First-principles data

| formula | symmetry | case | functional | result |
|---|---|---|---|---|
| YZrN2 | P4/mmm | (110) surface, 4.7 Å film | WC | electronic DOS in a window of about ±0.2 eV centered on the Fermi energy 0.408 states/eV per atom |
| Zr2Co2Sn | - | (100)-oriented slab, thickness: approx. 11 Å, indexing: ordered cell, substitution: Mn for outermost Co | DFT (PBEsol) | electronic DOS in a window of about ±0.2 eV centered on the Fermi energy 0.918 states/eV per atom; spin polarization around the Fermi energy -7.90 %; maximum local spin moment 3.674 μ_B |